DFT results

[B3LYP] anatase TiO2 (I41/amd): highest phonon at Γ with LO-TO splitting = 862 cm⁻¹
[rVV10] NaCl-type YbS (remark: the same as without the splitting, since it is a metal in rVV10): highest phonon at Γ with LO-TO splitting = 217 cm⁻¹ [experiment: zone-centre LO phonon = 272 cm⁻¹ (300 K)]
[r2SCAN+D4] rutile ZnF2: highest phonon at Γ with LO-TO splitting = 526 cm⁻¹
[r2SCAN+rVV10] rock-salt CaSe: highest phonon at Γ with LO-TO splitting = 268 cm⁻¹, LO phonon at Γ = 268 cm⁻¹ [experiment: zone-centre LO phonon = 220 cm⁻¹]
[revPBE+D3] nantokite (CuCl): highest phonon at Γ with LO-TO splitting = 203 cm⁻¹, LO phonon at Γ = 203 cm⁻¹ [experiment: zone-centre LO phonon = 210 cm⁻¹ (from spacing of broad-band emission structure, low temperature, luminescence phonon structure)]
[revPBE] V2GeC MAX phase (remark: the same as without the splitting, since it is a metal in revPBE): highest phonon at Γ with LO-TO splitting = 664 cm⁻¹
[AM05] Nb2AlC MAX phase (P63/mmc) (remark: the same as without the splitting, since it is a metal in AM05): highest phonon at Γ with LO-TO splitting = 659 cm⁻¹
[r2SCAN, harmonic] chalcopyrite CuInS2 (No. 122): highest phonon at Γ with LO-TO splitting = 339 cm⁻¹
[rev-vdW-DF2] trigonal PtSe2 (No. 164) (remark: the same as without the splitting, since it is a metal in rev-vdW-DF2): highest phonon at Γ with LO-TO splitting = 213 cm⁻¹
[r²SCAN] anosovite-type Ta3N5: highest phonon at Γ with LO-TO splitting = 962 cm⁻¹
[r²SCAN] gray tin (Sn) (remark: the same as without the splitting, since it has no polar mode): highest phonon at Γ with LO-TO splitting = 188 cm⁻¹ [experiment: zone-centre LO phonon = 6 THz (α (diamond type))]
[LDA] rock-salt BaO: highest phonon at Γ with LO-TO splitting = 405 cm⁻¹, LO phonon at Γ = 405 cm⁻¹ [experiment: zone-centre LO phonon = 13.02 THz (rock salt, 300 K, inelastic neutron scattering)]